Computed values

- IrSi2 (Fm-3m), -1.2% uniaxial strain along [001]: optB88-vdW (remark: without LO-TO splitting) highest zone-center phonon 307 cm⁻¹
- Ag2GaAlO4 (C2/m), at 15 GPa: PET-OMAD-S+D3(BJ) (machine-learned potential) volume 9.8 Å³ per atom